Computed values

* wet-etch step in which water cleaves the Zr-O bond of ZrF3-OSi(OH)3 (cluster model of Zr silicate), microsolvated by 3 additional waters, hydrolysis in pure water: ωB97M-V/SMD//B3LYP-D4 (remark: this method missed its lab check; includes the metal's uptake of water; the metal may hold too few waters; forms with a further bridge, which can be much lower, were left out) electronic energy of the reactant complex relative to the separated reactants -139.2 kJ/mol, electronic energy of the transition state relative to the separated reactants (Zr-O breaks) -88.5 kJ/mol, electronic energy of the product complex relative to the separated reactants -109.1 kJ/mol
* EtSH adsorbed on Si(111), with one OH on each top Si atom, undissociated, 0.87 molecules/nm²: r²SCAN+rVV10 (remark: an idealized termination) shortest hydrogen bond (S-H···O, from the adsorbate's H to the acceptor) 2.06 Å
* amorphous Ga-Zn mixed oxide with a molar Ga-to-Zn ratio of 2:1, O atom (bonded to 2 Ga and 1 Zn; 2.89 Å from the defect) at an O vacancy holding two H (charge 0; as two H on metals; the missing O was bonded to 2 Ga and 1 Zn; nearest metals Ga at 1.7 Å, Zn at 1.8 Å, Ga at 2.1 Å, Ga at 3.0 Å and Ga at 3.3 Å): DFT (r2SCAN) (remark: such values missed their lab check; a learned potential made the glass) quadrupole coupling C_Q of ¹⁷O 4.82 MHz, field-gradient asymmetry η 0.11
* non-crystalline In–Ga–Zn oxide with [In]:[Ga]:[Zn] = 3:2:1, O atom (bonded to 4 In; 3.17 Å from the defect) at interstitial H (charge -1; as H on metal; nearest metals In at 1.8 Å, In at 2.2 Å, Ga at 3.0 Å, Zn at 3.6 Å and In at 3.7 Å): DFT (r2SCAN) (remark: not checked against measurements; a learned potential made the glass; usually not the lowest form at this charge; includes a lasting rearrangement of the glass; without the cell's charged background, about 0.2 eV higher per unit of positive charge; with the core hole its sign may differ) initial-state O 1s binding-energy shift (relative to its element's mean in the defect-free film) 0.29 eV, initial-state O 1s binding-energy shift (relative to the same atom without the defect) 0.01 eV
* Si-H bond oxidation by HO2⁻ in water (Si cluster model Si(SiH3)3-H), 6 extra explicit waters, c(etchant) = 1 mol/L, oxidation in one step: ωB97M-V/C-PCM//B3LYP-D4 (remark: this method missed its lab check; the change with temperature is unreliable; probably too high, as this functional overestimates saddles with a long O-O bond) log10 of the Eyring rate per bond in s⁻¹ (80 °C, 1 mol/L of etchant) -2.9
* aqueous species Pd(C10H12N2O8)²⁻, square planar, singlet, ligand bound by 2 amine N and 2 carboxyl O; ligand, in any protonation state: ethylenediaminetetraacetate: ωB97M-V/SMD//B3LYP-D4 with no outer waters HOMO energy -9.115 eV, LUMO energy (may be a diffuse state) 0.390 eV, continuum solvation energy -727.4 kJ/mol, dipole moment (about the center of mass) 11.27 D
* gas-phase protolysis WH2Cp2 + CH3CH(CH3)OH → WH(CH3CH(CH3)O)Cp2 + H2: ωB97X-D3(BJ) reaction entropy at 298 K and 1 bar -63.5 J/(mol K), zero-point contribution to the reaction enthalpy -18.9 kJ/mol
* H_i defect in amorphous In-Ga-Zn oxide, cation ratio In:Ga:Zn = 5:1:3, structure 5, 168 atoms per cell, EF = EC, μ = ½E(H2): DD-PBE0 (remark: a learned potential made the glass; not checked against measurements; includes a lasting rearrangement of the glass) formation energy at the most stable site (charge -1, as a hydroxyl beside two trapped electrons) 0.05 eV
* SiHI2 adsorbed on Si-terminated NbSi2(10-12) precovered with 16.3 F per nm², 1.53 nm² cell: RPBE//rev-vdW-DF2 (remark: the same calculation in rev-vdW-DF2 missed its lab check on clean surfaces; the surface itself rearranges; the layer rearranges into a lower form than its reference; the layer has a lower arrangement that the search missed; may include a further rebuilding of the surface) formation energy (against HI(g), SiH4(g) and H2(g)) -1.33 eV
* CH3CCH* → CH2CCH* + H* on Ir(100): rev-vdW-DF2 (remark: not checked against measurements) reaction energy (each species adsorbed separately) -0.16 eV
* ZrB2 in P6/mmm, Ca on Zr's site, rich limits set by the pure elements or spontaneous vacancies, ignoring other compounds: RPBE on r²SCAN geometries (remark: not checked against measurements; may not be converged with the cell's size) solution energy (Zr-rich, Ca from bulk Ca) 2.73 eV, solution energy (B-rich, Ca from bulk Ca) -0.26 eV
* monoclinic ZrO2 in P21/c, Ni on Zr's site, charge +2, spin 1, about C1 symmetry, nucleus: O with 3 Zr at 2.03 to 2.21 Å, 2.79 Å from the atom with the most spin: hybrid DFT (HSE06) (remark: a lower, rearranged state exists) principal ¹⁷O hyperfine value (smallest in size) -0.41 MHz, principal ¹⁷O hyperfine value (middle in size) -0.99 MHz, principal ¹⁷O hyperfine value (largest in size) -10.9 MHz, core-polarization part of the isotropic ¹⁷O hyperfine coupling 3.06 MHz